Simulation summary

According to r2SCAN+rVV10, the reaction HBr(g) → Br(surface) + 1/2 H2(g) on initially bare Si(111), with adatoms and rest atoms (2×2), after adsorbing 3.9 Br per nm² (1.53 nm² cell) (remark: this method missed its lab check on metals) has an average reaction energy from zero to this coverage of -1.90 eV.
According to ωB97X-D3(BJ), gaseous Zr(NH2)2F2 has a permanent electric dipole moment (μ) of 2.76 D.
At the ωB97M-V//ωB97X-D3(BJ) level, the product complex of the gas-phase protolysis RhCp(CO)2 + CH3CH2OH → Rh(CH3CH2O)(CO)2 + CpH (singlet spin state) (remark: not checked against measurements) shows an enthalpy relative to the separated reactants at 298 K of 73.8 kJ/mol.
At the r2SCAN level, Zn-site Pb in wurtzite ZnO (P63mc, No. 186) (total magnetization (μB): 1 for q = +1, 0 for q = 0) (remark: such values missed their lab check) shows an E_rel (q = +1, from the q = 0 geometry) of 0.61 eV, a Huang-Rhys parameter for charge state +1, from the relaxed geometry of charge state 0 of 15, an effective vibrational energy ħΩ of the charge +1 state along the +1/0 configuration coordinate of 34 meV, an E_rel (q = 0, from the q = +1 geometry) of 0.58 eV, a Huang-Rhys parameter for charge state 0, from the relaxed geometry of charge state +1 of 15 and an effective vibrational energy ħΩ of the charge 0 state along the +1/0 configuration coordinate of 31 meV.
At the PBE0-D3(BJ) on r2SCAN+rVV10 geometries level, the reaction Si-H + H2 → Si-H + H2 of one molecule with one Si-H bond in silicon-rich hydrogenated amorphous silicon nitride (SiN:H) with 13% H (modelled as Si52N56H16) (at one 1.46 Å bond picked as typical, with the attacked Si bonded to 1 H, 2 N and 1 Si, and the leaving H to 1 Si) (remark: barely checked against measurements; the glass is a bond-switching model; other bonds change too; probably about 0.2 eV too low, to judge by coupled cluster on molecules) shows a barrier height ΔE‡ relative to the infinitely separated molecule and glass of 2.60 eV and a transition-state energy above the molecule's lowest state beside the bond of 2.63 eV.
According to PBEsol on HSE06 geometries, Hg on Si's site in β-Si3N4 (P63/m) (charge 0, spin 1, about Cs symmetry, nucleus: Hg with 4 N at 2.04 to 2.16 Å, part of the defect, 2.16 Å from the atom with the most spin) has a local spin population from Voronoi analysis of 0.133 electrons.
According to HSE06, a S-on-Zn antisite defect in cubic ZnS (total magnetization (μB): 0 for q = +2, 1 for q = +1) (remark: the spin is unsure; a lower electronic state was found; such energies were too low in their lab check) has a classical (Franck-Condon) emission energy for radiative electron capture at charge +2 of 1.90 eV and an E_abs for hole photoemission to the valence band from q = +2 (vertical) of 1.48 eV.
According to r2SCAN+rVV10//rev-vdW-DF2, Al(Me-amd)(C2H5)2/RuAl(100) (Al-terminated) (Me-amd: N,N'-dimethylacetamidinate) (remark: the same calculation in rev-vdW-DF2 missed its lab check on binding energies) has an adsorption free energy in the harmonic approximation at 300 °C and 10 Pa of 0.02 eV and an adsorption free energy in the harmonic approximation at 400 °C and 10 Pa of 0.37 eV.
At the r2SCAN+rVV10 level, a surface O atom (bonded to 3 Hf, and to Si of the adsorbate; 1.4 Å below the adsorbate-free surface's top heavy atom) beside the adsorbed product of the step O-H* + SiH3(NSi2H6) → O-SiH3* + disilazane on (-111)-oriented monoclinic HfO2 after surface hydroxylation (2.3 × 10¹⁴ terminal and 2.3 × 10¹⁴ bridging OH groups/cm²) (adsorbed at a surface density of 0.76 × 10¹⁴ per cm²) (remark: the product may have lower forms) shows a shortest O–Hf bond length of 2.18 angstrom, a largest bond length d(O–Hf) of 2.42 angstrom and an oxygen–silicon bond distance to the adsorbate of 1.71 angstrom.
According to HSE06 ΔSCF on r2SCAN+rVV10 geometries, an O atom (bonded to C and Al; accepting 2 H bonds from O) of intact adsorbed AlMe2(OiPr) on (0001)-oriented 4H-SiC with a single OH attached to every outermost silicon atom (adsorbed at a surface density of 1.02 × 10¹⁴ per cm²) (remark: its lab check passed, but had no case like this; an idealized termination) has a BE(O 1s) relative to E_vac of the surface prior to adsorption (single-line experimental calibration) of 536.11 eV.
According to r2SCAN with a full core hole, an O atom (of a hydroxyl; neighbours Zn at 1.89 Å (which has 4 O), Zn at 1.94 Å (4 O), Zn at 2.05 Å (4 O); H at 1.060 Å; 1.06 Å from the defect) at interstitial H (charge +1; as a hydroxyl; nearest metals Zn at 2.4 Å, Zn at 2.4 Å, Zn at 2.5 Å, Zn at 2.6 Å and In at 2.6 Å) in a-InZnO (In:Zn = 1:2) (broadened by 1 eV, energy scale aligned to the experimental peak of ZnO) (remark: not checked against measurements; a learned potential made the glass) has an absolute height of the 1st of 3 peaks in the oxygen K-edge absorption spectrum of 1.07 Mb, an O K-edge XAS peak cross-section (peak 2 of 3) of 1.36 Mb and an O K-edge XAS peak height (absolute cross section, 3rd of 3 peaks) of 0.50 Mb.
At the r2SCAN+rVV10 level, the reaction Ge-Ge + H2O → Ge-OH + H-Ge of one molecule with one Ge-Ge bond in GeSe (amorphous) (attack on Ge bonded to 1 Se and 2 Ge at one representative 2.56 Å bond, displacing Ge bonded to 1 Se and 3 Ge at 98°, 128° and 132° to the breaking bond) (remark: barely checked against measurements; a learned potential made the glass; other bonds change too; probably about 0.2 eV too low, to judge by coupled cluster on molecules; includes the molecule's move from another atom, where it may react more easily; the attacked bond doesn't fully break) shows a transition-state energy above the molecule's lowest state beside the bond of 1.71 eV.
At the r2SCAN level, a Si dangling bond (backed by two O and one Si) with added S near the interface of SiO2 on Si(001) (model 2) (0.9 Å into the amorphous SiO2 from interface 1) (remark: one site in one model; a nearby site is lower; a lower state of another sort isn't counted; the site was built around H, so may be tight; a lower structure may be missing; the passivant also bonds to other atoms; includes a wider rearrangement of the stack; not checked against measurements) shows a binding energy of S relative to a free S atom (positive if bound), charge state -1 before and after binding of 4.96 eV.
According to PBEsol, sphalerite-structure GaN:(Zn,Sn) with 12.5 at.% Zn and 12.5 at.% Sn relative to all cations (fully relaxed Ga36Zn6Sn6N48 supercell, one special quasi-random structure) (remark: not checked against measurements) has a unit-cell dimension a of 4.563 angstrom.
At the r2SCAN level, a Ga atom (bonded to 4 O; 3.77 Å from the defect) at interstitial H (charge +1; as a hydroxyl; nearest metals Ga at 2.5 Å, Ga at 2.6 Å, Ga at 2.6 Å, Ga at 3.1 Å and Ga at 3.2 Å) in amorphous mixed oxide of indium, gallium and zinc in the atomic proportions 1:4:1 (remark: such values missed their lab check; a learned potential made the glass) shows a ⁷¹Ga quadrupolar coupling constant C_Q of 16.3 MHz and an asymmetry parameter η of the electric field gradient tensor of 0.23.
According to G0W0@ωB97X-D3(BJ)//ωB97X-D3(BJ), gaseous tBuCl (name: tert-butyl chloride) has a binding energy of occupied level 7, counted from the highest, with levels of like energy grouped of 16.1 eV and a binding energy of occupied level 8, counted from the highest, with levels of like energy grouped of 18.5 eV.